{"compound": "ordered Hf0.5Zr0.5O2", "space_group": "P2_1, No. 4", "system": "substitutional La on the Zr site, alloy with ordered site occupancies", "method": "DD-RSH-CAM", "Δr(La) from the lattice site, q = +1 [Å]": 0.09}